crystal, case, functional, remark, result
the gas-phase dissociative electron attachment e⁻ + SiEt3Cl → SiEt2Cl + C2H5⁻, -, CCSD(T)//ωB97X-D3(BJ), not checked against measurements, thermodynamic threshold (T = 0 K) 4.04 eV
clean MgO(100) surface, "C atom (bonded to 3 H and N; one of 8 alike) of intact adsorbed Sn(NMe2)4, at a coverage of 0.71/nm²", HSE06 ΔSCF on r²SCAN+rVV10 geometries, not checked against measurements, C 1s core-electron binding energy shift (ΔCEBE) relative to C attached to 3 H and one N in gaseous Sn(N(CH3)2)4 -0.78 eV
Si₂Ge-back-bonded Ge dangling bond near the interface of SiO2 with strain-free Si0.5Ge0.5(001), "0.9 Å into the Si0.5Ge0.5 from interface 1, total charge 0, reaction: Ge• + HCl → Ge-Cl + H", RPBE, "one path at one site in one model; the released atom ends up bonded, not free; an end point may not be fully relaxed; the path dips below its start; not checked against measurements", initial-state energy relative to the isolated neutral dangling bond and gas-phase HCl 1.55 eV
the first transition state in the aqueous cleavage of the Ti-N bond of Ti(OH)3-NHTi(OH)3 (a cluster model of the oxidised surface of a nitride of Ti) by H2SO4, "3 further explicit waters, etchant at 1 mol/L, its parts already together, a path on which the metal first binds the new group; at this point: Ti-O forms", ωB97M-V/SMD//B3LYP-D4, -, Wiberg index for the partially formed Ti-O bond 0.04
"Si-rich hydrogenated amorphous silicon nitride (a-SiN:H, 13 at.% H, Si52N56H16 supercell)", "one He atom, at one cell's bottleneck, in a ring of 6 Si and 4 N atoms, centred 1.85 Å from the nearest atom of the undisturbed glass, closest contact He to N 2.12 Å", r²SCAN+rVV10, not checked against measurements; the glass is a bond-switching model, "energy barrier for permeation from the gas phase to the highest saddle point on the most favourable path through the glass 1.19 eV; activation energy for diffusion, from the most stable site to the top of the easiest path through the glass 1.21 eV; permeation-barrier zero-point correction ΔE_ZPE 0.07 eV"
"one Ta atom on free-standing monolayer h-BN with a single B vacancy, at 2% biaxial tension", -, RPBE on r²SCAN+rVV10 geometries, not checked against measurements; assumes that the spin changes freely; leaving the opening costs more, barrier to cross the sheet from its landing position 0.81 eV
GaN, "As–Li complex (As_N–Li_i), lowest-energy configuration for each charge state", DFT-r2SCAN, not checked against measurements, "lowest of the three principal elastic dipole components, charge +1, Fermi level pinned to the VBM (positive = lattice dilation) 25.8 eV; middle of the three eigenvalues of the elastic dipole P, charge state q = +1, Fermi level pinned at the VBM, P > 0 for expansion 27.6 eV; highest principal component of the elastic dipole tensor, P_max (charge state +1, Fermi level at the valence band maximum, positive for expansion of the host) 28.4 eV"
CH2CCH2 adsorbate on Al/Cu-terminated η2-CuAl(001) slab (axes b < c < a), -, detailed balance with unit sticking on RPBE//rev-vdW-DF2, the same calculation in rev-vdW-DF2 missed its lab check on binding energies, log10 of the desorption rate constant in s⁻¹ at 200 °C 1.4; log10 of the desorption rate constant in s⁻¹ at 300 °C 4.3; log10 of the desorption rate constant in s⁻¹ at 400 °C 6.2
"first saddle point for OH⁻-driven Si-N bond cleavage in Si(CH3)(OH)2-NHSiH3, a cluster model for SiCN, with the N(CH3)4⁺ cation, in aqueous solution", "3 further explicit waters, etchant at 1 mol/L, its parts already together, associative path; at this point: Si-O forms and H transfer", ωB97M-V/SMD//B3LYP-D4, -, Wiberg bond index (WBI) for the Si-N bond to the departing group 0.75; central Si atomic charge (IAO) 1.74 e; q_IAO(leaving N) -1.19 e; Wiberg index for the partially formed Si-O bond 0.19
amorphous InGaZnO4 of low density (4.75 g/cm³), "O atom (bonded to 1 In, 1 Ga and 1 Zn; 3.79 Å from the defect) at an O vacancy holding one H (charge -1; as H on metal; the missing O was bonded to 2 In, 1 Ga and 1 Zn; nearest metals In at 1.7 Å, Ga at 2.0 Å, In at 2.4 Å, Zn at 2.7 Å and Zn at 3.4 Å)", DFT-r2SCAN, "such values missed their lab check; a learned potential made the glass; it may ionize in a larger cell; metals trap two of the electrons, and in HSE06 such forms are almost never as stable as charge +1", ¹⁷O quadrupole coupling constant (C_Q) 4.74 MHz; η (EFG) 0.87
diffusion of the pair of substitutional C and a vacancy on N sites along the Σ3 (111)[1-10] symmetric tilt grain boundary in rock-salt TiN, -, RPBE, not checked against measurements, "activation energy for migration along [1-10] 3.65 eV; activation energy for migration along [11-2] 3.65 eV; migration barrier along the easiest direction, referenced to bulk -0.48 eV; migration barrier in the easiest direction minus the bulk's, plus the segregation energy -0.62 eV"
"Cu in place of Al at the Al3Sc(111)/AlN(000-1) (wurtzite, N-terminated) coincidence interface", "substitutional solute on the Al sublattice at 3.2 Å from the interfacial plane, 1.16 nm² per solute, 4:13 supercell matching, rotation 13.9°, in-plane strain in AlN of 3.2% and 3.2%", DFT-r2SCAN, "not checked against measurements; an idealized interface, with no sites tried inside the AlN", "segregation energy E_seg (zero: solute substituting in bulk Al3Sc, negative: bound) 0.02 eV"